DFT results

GGA-PBEsol gives Ir2Co8NiPt in C2 an average distance between Ni and its 12 nearest neighbours of 2.509 Å and an average distance between Pt and its 12 nearest neighbours of 2.572 Å.
GGA-PBEsol predicts that Na6H2Cl3F in Cm has an orientationally averaged electronic relative permittivity ε_r,∞ of 2.656 and a mean long-wavelength refractive index of 1.630.
GGA-PBEsol gives a neutral H interstitial (H_i) in V5Ga3 in I-4m2 (32-atom cell) an average DOS within approximately ±0.4 eV of the Fermi level of 0.748 states/eV per atom.
HISS gives KZnP(11-20) surface in P6_3/mmc (8.1 Å film) an ionisation energy of 4.36 eV.
r2SCAN meta-GGA gives Pb substituting for Mg (Pb_Mg) in bridgmanite (magnesium metasilicate) (1 in 8) a substitutional energy of 7.13 eV.
PET-OMAD-S+D3(BJ) (machine-learned potential) predicts that Cd2Zn3S3Se2 in Imm2 (remark: without LO-TO splitting) has a highest Γ-point phonon frequency of 316 cm-1.
r²SCAN+D3(BJ) predicts that NaCaP(110) surface in F-43m (9.5 Å film) has an E_surf of 0.80 J/m2.
GGA-PBEsol gives PtPd2Cu(001) surface in Cmcm (5.7 Å film) an average DOS within approximately ±0.2 eV of the Fermi level of 1.527 states/eV per atom.
DFT-LDA gives ScRu4Sn6(100) surface in I-42m (10.2 Å film) a work function φ of 4.28 eV.
HSE06 hybrid DFT gives Sc2FeCo3(10-10) surface in P6_3/mmc (8.4 Å film) (remark: doubtful: it includes the strain energy of another functional's geometry) an E_surf of 1.65 J/m2.
r²SCAN+rVV10 gives neutral antisite Ge on the S sublattice (Ge_S) (4-fold site) in GeS (germanium monosulfide) in Amm2 (24-atom cell) an average DOS within approximately ±0.4 eV of the Fermi level of 0.197 states/eV per atom.
r2SCAN meta-GGA gives V2NiSi2(001) surface in C2/m (7.6 Å film) a work function φ of 4.33 eV.
HSE06 hybrid DFT predicts that a neutral Lu monovacancy (V_Lu) in a sheet of LuH2Br (32-atom cell) (remark: doubtful) has a work function φ of 7.07 eV.
GGA-PBEsol gives Sr3In2As4 in C2/m a G_Hill of 16.13 GPa, a Young's modulus (Voigt–Reuss–Hill average) of 39.39 GPa, a Poisson's ratio from the Hill-averaged bulk and shear moduli of 0.221, a polycrystalline longitudinal sound velocity of 3.009 km/s, a transverse elastic wave velocity in the polycrystal of 1.801 km/s and a θ_D^el of 192.3 K.
GGA-PBEsol predicts that the (11-20) surface of Ir3Co in R-3m (8.0 Å film) has an E_surf of 3.23 J/m2.
PBEsol+D3(BJ) predicts that the (001) surface of BeP2 (beryllium diphosphide) in P2_1/c (10.3 Å film) has an E_vac − E_CBM of 4.85 eV.